Calculated properties

La<sub>4</sub>As<sub>3</sub>Se [P2/c, no. 13] | LDA | density of states within about 0.4 eV of the Fermi energy: 0.264 states/eV per atom
YCu<sub>11</sub>Zn [P-1, no. 2], neutral B interstitial defect, 26-atom supercell | r2SCAN | density of states within about 0.4 eV of the Fermi energy: 0.391 states/eV per atom
TiCr<sub>2</sub> [Fd-3m, no. 227], substitutional Mn on the Ti site, sublattice concentration 1/8 | optB88-vdW+SOC (remark: doubtful: the run may have ended in a false, metastable or unconverged electronic or spin state) | density of states within about 0.4 eV of the Fermi energy: 0.909 states/eV per atom | total magnetic moment per cell: 0.002 μB | highest spin magnetic moment among all atomic sites: 0.004 μB
Ba<sub>2</sub>Pt<sub>3</sub>Zn<sub>6</sub> [P-62m, no. 189] | r2SCAN+SOC | density of states within about 0.4 eV of the Fermi energy: 0.385 states/eV per atom
Hf2Se3Te [C2/m], neutral O interstitial, 24-atom cell | HSE06+D3(BJ) | density of states within about 0.4 eV of the Fermi energy: 0.016 states/eV per atom
Y2Zn4GaAl3 [P-4m2], neutral Y vacancy, 30-atom cell | HSE06 | density of states within about 0.4 eV of the Fermi energy: 0.270 states/eV per atom
TiCuSn<sub>4</sub> [P4/mcc, no. 124], substitutional W on the Ti site, sublattice concentration 1/4 | PBEsol | density of states within about 0.4 eV of the Fermi energy: 0.566 states/eV per atom
PdNi5PtGe4 [P3m1], neutral Pt-on-Ge antisite (7-fold site), 33-atom cell | r2SCAN+rVV10 | density of states within about 0.4 eV of the Fermi energy: 0.579 states/eV per atom
Ta<sub>2</sub>Co [I4/mcm, no. 140], substitutional Mo on the Co site, sublattice concentration 1/8 | OFR2 | density of states within about 0.4 eV of the Fermi energy: 0.993 states/eV per atom
MoAsP [P1] | r2SCAN | density of states within about 0.4 eV of the Fermi energy: 0.193 states/eV per atom | excess enthalpy over a mechanical mixture of Cmc21 MoP<sub>2</sub> and Cmc21 MoAs<sub>2</sub>: 23.71 meV per atom
Fe2Co3Al [P2/m] | r2SCAN | density of states within about 0.4 eV of the Fermi energy: 0.247 states/eV per atom | spin polarization near the Fermi level: 36.12 % | highest spin magnetic moment among all atomic sites: 2.977 μB
V<sub>5</sub>BGe<sub>3</sub> [P6<sub>3</sub>/mcm, no. 193], substitutional C on the B site, sublattice concentration 1/4 | r2SCAN | density of states within about 0.4 eV of the Fermi energy: 0.738 states/eV per atom
Cu5Al11 [P4mm] | PBEsol | density of states within about 0.4 eV of the Fermi energy: 0.336 states/eV per atom
rock-salt ZrN, substitutional Se on the N site, sublattice concentration 1/27 | PBEsol | density of states within about 0.4 eV of the Fermi energy: 0.333 states/eV per atom
LaNi<sub>4</sub>Cu [P-6m2, no. 187], substitutional Au on the Cu site, sublattice concentration 1/6 | r2SCAN | density of states within about 0.4 eV of the Fermi energy: 0.774 states/eV per atom | spin polarization near the Fermi level: -44.10 % | highest spin magnetic moment among all atomic sites: 0.354 μB
Zr<sub>5</sub>Pb<sub>3</sub>Sb [P6<sub>3</sub>/mcm, no. 193], substitutional Mg on the Pb site, sublattice concentration 1/12 | HSE06 | density of states within about 0.4 eV of the Fermi energy: 0.439 states/eV per atom